| Compound | Case | Method | Remark | ⁹¹Zr isotropic hyperfine coupling constant [MHz] |
|---|---|---|---|---|
| monoclinic zirconium dioxide | manganese substitutional on zirconium (Mn_{Zr}), charge -1, spin 2, about C1 symmetry, nucleus: Zr with 7 O at 2.06 to 2.31 Å, 3.3 Å from the atom with the most spin | PBEsol on HSE06 geometries | hardly checked against measurements for such a metal; the isotropic part is numerically unsure by about 3 MHz; the isotropic part lacks core polarization | -2.21 |